Calculated properties

Formula & Case & Method & Remark & Result \\
\hline
aqueous SiF$_{3}$-OSi(OH)$_{3}$ + F⁻ reaction (Si–O cleavage, SiO$_{2}$ cluster model) & with 4 extra explicit water molecules and 1 M etchant, via an associative route & r2SCAN-D4/SMD//B3LYP-D4 & this method missed its lab check & relative Gibbs energy of intermediate 4 (adduct, 25 °C, separated reactants taken as zero) -23.8 kJ mol⁻¹; Gibbs free energy at 25 °C of the fifth transition structure (breaking Si–O bond) referenced to the infinitely separated reactants -17.5 kJ mol⁻¹; Gibbs free energy of the product complex relative to the separated reactants at 25 °C -43.8 kJ mol⁻¹ \\
aqueous Si-N scission with H$_{3}$PO$_{4}$ as the etching species (SiF$_{3}$-NHCH$_{3}$ cluster for SiCN) & with 3 extra explicit water molecules and 1 M etchant, via an associative route & ωB97M-V/C-PCM//B3LYP-D4 & this method missed its lab check & relative Gibbs energy of intermediate 4 (adduct, 25 °C, separated reactants taken as zero) -60.9 kJ mol⁻¹; Gibbs free energy at 25 °C of the fifth transition structure (breaking Si–N bond) referenced to the infinitely separated reactants 1.3 kJ mol⁻¹; Gibbs free energy of the product complex relative to the separated reactants at 25 °C -94.7 kJ mol⁻¹ \\